When B-substituted ZnO (P63mc, Zn-site dopant fraction 2.78%, dopant concentration 1.2×10²¹ cm⁻³) (neutral dopants in a periodic supercell, undoped r2SCAN lattice parameters) is calculated with r2SCAN (remark: not checked against measurements), the shift of the Fermi level relative to the conduction band edge due to spin-orbit coupling (rigid-band undoped host, same electron count) is 0.001 eV.
When the etch step (*O)3ZrF + HF(g) → (*O)2ZrF2···*OH (HF adding across the Zr-O back bond; Zr in place of the reacting Si atom) on α-cristobalite SiO2(101) with 4.9 single silanols per nm² (1.63 nm² cell) is calculated with HSE06-D3(BJ)//r2SCAN+rVV10 with a ωB97M-V cluster correction (remark: not checked against measurements), the reaction energy from separated reactants to product is -0.86 eV.
We ran r2SCAN+rVV10 on acetic acid adsorbed on fluorinated bixbyite In2O3(111), with 3.4 bridging F per nm² (coverage 0.56 × 10¹⁴ cm⁻², molecular state) and found that its shortest interfacial O-In bond, adsorbate O to substrate In is 2.20 Å, its shortest H-bond donated by the adsorbate (O–H···O, H···acceptor distance) is 1.36 Å, its largest O-H bond length change, adsorbed minus free molecule is 0.130 Å, its largest C-O bond length change, adsorbed minus free molecule is -0.070 Å and its largest change in C–C bond distance upon adsorption is -0.007 Å.
When a Sn-for-Sb substitution (Sn$_{\mathrm{Sb}}$) in zincblende aluminium antimonide (charge -1, defect conc. 1E20 cm-3, w/o free-carrier scattering) is calculated with HSE06 (partly with r2SCAN force constants) + T-matrix and Boltzmann transport (remark: the same calculation in r2SCAN missed its lab check on dopants that give free carriers; the defect's scattering is probably a little low; the change in the bonds probably reaches beyond the atoms calculated), the k$_{L}$ (T = 300 K, boundary scattering length 20 nm) is 5.85 W/(m·K), the k$_{L}$ (T = 300 K, boundary scattering length 100 nm) is 15.6 W/(m·K) and the k$_{L}$ (T = 300 K, boundary scattering length 1000 nm) is 36.7 W/(m·K).
When the gas-phase reaction Al(C2H5)2Br → Al(C2H5) + CH3CH2Br is calculated with optB88-vdW//PBE0-D3(BJ) (remark: not checked against measurements), the ΔH_298K of reaction is 299.8 kJ/mol.
When gaseous GeOF2 (name: difluorooxogermanium) is calculated with binary-encounter-Bethe (BEB) theory on Hartree-Fock orbitals with an ωB97M-V threshold, the σ$_{max}$ (total electron-impact ionization) is 5.73 Å².
When the etch step (*Si)SiF3 + *Si-F → *Si + *Si + SiF4(g) (SiF4 leaving, with a neighbour's F; once the site has reacted with 2 F2) on Si(100)-(2×1):F with one F on each dimer atom (1.18 nm² supercell) is calculated with transition-state theory on HSE06-D3(BJ)//r2SCAN+rVV10 with a ωB97M-V cluster correction (remark: r2SCAN+rVV10 missed its lab check on barriers), the log10[k(25 °C)/s⁻¹] for crossing the barrier is -12.4, the log10[k(250 °C)/s⁻¹] for crossing the barrier is -1.2 and the log10[k(600 °C)/s⁻¹] for crossing the barrier is 4.7.
We ran r2SCAN ΔSCF on r2SCAN+rVV10 geometries on an N atom (bonded to H and 2 C, and to Rh of the surface) of intact adsorbed pyrrole on bare Rh(111) (coverage 1.01 per nm²) (remark: its lab check passed, but had no case like this) and found that its N 1s XPS peak position on a Fermi-referenced binding-energy scale calibrated with one measured line is 400.21 eV.
We ran PBE0-D3(BJ) on the gas-phase reaction SiH3(OEt) → SiH3 + OEt and found that its length of the Si-O bond to the dissociating ligand before dissociation is 1.642 Å, its total Wiberg-Mayer bond order to the dissociating ligand is 0.79, its k$_{rel}$ (relaxed force constant) of the bond undergoing dissociation is 470 N/m, its net Bader charge on the leaving group in the reactant is -0.82 e and its D$_{e}$ (frozen fragment geometries) is 461 kJ/mol.
When off-center C on W's site in W5Si3 (space group I4/mcm) (the 16k W site) is calculated with r2SCAN, the Ω$_{rel}$ (supercell size: 192 sites) is -0.5 Å^3, the minimum interatomic distance between the defect atom and W is 2.06 Å, the distance of the C defect atom from the centre of its site is 1.21 Å and the net atomic charge of the C defect atom from Bader analysis is -1.39 e.
We ran PBEsol (partly with r2SCAN force constants) + T-matrix and Boltzmann transport on a Ca-for-Ga substitution (Ca$_{\mathrm{Ga}}$) in beta-gallium sesquioxide (octahedral Ga site, -1 charge state, free-carrier scattering neglected, defect concentration 1×10²⁰ cm⁻³, directionally averaged) (remark: the same calculation in r2SCAN missed its lab check on dopants that give free carriers; the defect's scattering is probably a little low) and found that its κ$_{ph}$ at T = 200 K is 23.8 W/(m·K), its κ$_{ph}$ at T = 400 K is 11.2 W/(m·K) and its κ$_{ph}$ at T = 600 K is 7.44 W/(m·K).
When Ta3AlC2 (space group P63/mmc) is calculated with TASK (remark: not checked against measurements), the ρ₀λ product along a (constant mean free path approximation) is 74.8 ×10⁻¹⁶ Ω m², the resistivity–mean free path product for transport along c, constant-λ approximation is 97.5 ×10⁻¹⁶ Ω m² and the product of bulk resistivity and electron mean free path, averaged over current directions, with constant mean free path is 81.1 ×10⁻¹⁶ Ω m².
We ran ωB97M-V/C-PCM//B3LYP-D4 on H$_{2}$PO$_{4}$⁻-mediated In–O bond scission in the In$_{2}$O$_{3}$ model cluster In(OH)$_{2}$(H$_{2}$O)-OIn(OH)$_{2}$(H$_{2}$O) in water (explicit solvation by 3 extra H2O, etchant conc. 1 M, alternate mechanism to the lowest found, via initial addition of the new ligand to the metal) (remark: this method missed its lab check; rough, as a constrained structure stands in for a saddle; the metal has fewer neighbors than in many solids, so may react far more easily than its film; the metal may hold too few waters; ωB97M-V's barriers on metals are below measured ones; forms with a further bridge, which can be much lower, were left out) and found that its overall free-energy barrier ΔG‡ (25 °C, largest climb from the reactants or any earlier minimum) is 61.9 kJ/mol.
When gaseous GeCl3(NEtMe) (name: trichloro(ethylmethylamino)germane) is calculated with ωB97M-V without VV10//ωB97X-D3(BJ) (remark: not checked against measurements), the static isotropic electronic polarizability α$_{iso}$ is 17.2 Å^3.
We ran HSE06//r2SCAN+rVV10 on the reaction Cl(surface) + HF(g) → F(surface) + HCl(g) on Si0.5Ge0.5(100)-(2×1), with one Cl on each dimer atom, after replacing 0.8 Cl per nm² by F (1.23 nm² cell) (remark: r2SCAN+rVV10 missed its lab check on metals; one random arrangement of the alloy) and found that its coverage-averaged reaction energy, 0 → this coverage is -0.20 eV.
When hexagonal SrPt$_{3}$Al$_{2}$ (space group P6/mmm, #191) (geometry optimized at the r²SCAN level) is calculated with PBEsol + Boltzmann transport with a constant mean free path (remark: not checked against measurements), the transverse orbital magnetoresistance ratio averaged over three axes for field times mean free path of 100 T nm is 2.7 %, the transverse orbital magnetoresistance ratio averaged over three axes for field times mean free path of 1000 T nm is 61 %, the orbital contribution to the longitudinal magnetoresistance at Bλ = 100 T nm, averaged over x, y and z is 1.3 % and the orbital contribution to the longitudinal magnetoresistance at Bλ = 1000 T nm, averaged over x, y and z is 25 %.
When an O atom (bonded to 2 Ga and 1 Zn; 3.04 Å from the defect) at interstitial H (charge -1; as H on metal; nearest metals Zn at 1.8 Å, In at 2.0 Å, Ga at 2.8 Å, Ga at 3.1 Å and In at 3.2 Å) in amorphous InGaZnO$_{4}$ is calculated with HSE06 on r2SCAN geometries (remark: such values missed their lab check; a learned potential made the glass; usually not the lowest form at this charge), the oxygen-17 quadrupolar coupling C_Q is 6.01 MHz.
When the gas-phase dissociation NHSiMe3 → (CH3)3SiN + H (parent molecule: trimethylsilylaminyl radical) is calculated with PBE0-D3(BJ)//ωB97X-D3(BJ) (remark: not checked against measurements), the BDE at 0 K is 4.01 eV.
We ran rev-vdW-DF2//PBE0-D3(BJ) on the gas-phase reaction Co(CH2CHCH2)(CO)3 → Co(CH2CHCH2)(CO)2 + CO (remark: the same calculation in ωB97M-V missed its lab check) and found that its ΔH_298K of reaction is 119.4 kJ/mol.
We ran r2SCAN on an Au-for-Hf substitution (Au$_{\mathrm{Hf}}$) in orthorhombic hafnium zirconate (space group Cmmm, #65) (remark: the spin is unsure) and found that its Au site-projected magnetic moment inside the PAW augmentation sphere, defect charge -2 is 0.54 Bohr magnetons.
We ran ωB97M-V//PBE0-D3(BJ) on the gas-phase reaction Cu(acac)2 + HF → CuF(acac) + Hacac (acac: acetylacetonato) (remark: not checked against measurements; the saddle lies below the separated products; the barrier from the reactants' complex may be much higher) and found that its Δ‡H (one step, 298 K, from separated reactants) is 12.3 kJ/mol, its one-step Gibbs free energy barrier at 298 K and 1 bar relative to the separated reactants is 52 kJ/mol, its one-step Gibbs free energy barrier at 500 K and 1 bar relative to the separated reactants is 81 kJ/mol and its one-step Gibbs free energy barrier at 700 K and 1 bar relative to the separated reactants is 109 kJ/mol.
When the etch step NF3(g) → 3 F (each on 3 Ti) + N (on 3 Ti) (NF3 breaking its N-F bond) on bare Ti(0001) (1.19 nm² cell) is calculated with r2SCAN+rVV10 (remark: r2SCAN+rVV10's magnetism here may be an artefact), the F-N separation at the saddle point (bond broken in the reaction) is 1.50 Å and the lower-bound estimate of the imaginary harmonic frequency at the transition state is 476 cm⁻¹.
When Re_Ru at the (111) CTB in cubic elemental ruthenium (space group Fm$\bar{3}$m, #225) is calculated with r2SCAN, the Bader charge of Re at the site nearest the fault plane is 0.38 e, the nearest-neighbor distance of Re on the site nearest the fault plane is 2.637 Å, the Bader charge of Re far from the fault is 0.34 e, the distance between Re and its closest neighboring atom, far from the fault is 2.675 Å and the defect relaxation volume away from the fault, in the bulk-like region is 1.1 Å^3.
When a free pair of neutral chromium and ruthenium atoms (lowest electronic state found, head-on collision, vs. center-of-mass energy) is calculated with scalar-relativistic Hartree-Fock (remark: not checked against measurements), the distance of closest approach at 3 eV is 1.933 Å, the distance of closest approach at 10 eV is 1.545 Å, the distance of closest approach at 30 eV is 1.262 Å, the distance of closest approach at 100 eV is 1.011 Å, the distance of closest approach at 300 eV is 0.800 Å and the distance of closest approach at 1000 eV is 0.596 Å.